First-principles data

DD-RSH-CAM run on zinc blende aluminum arsenide [F-43m], K(Al) center finished: K–As nearest-neighbour bond length for charge +1 = 2.95 Å, potassium displacement from the lattice site in the +1 charge state = 1.21 Å, K–As nearest-neighbour bond length for charge 0 = 2.91 Å, potassium displacement from the lattice site in the 0 charge state = 1.24 Å, K–As nearest-neighbour bond length for charge -1 = 2.81 Å, potassium displacement from the lattice site in the -1 charge state = 1.08 Å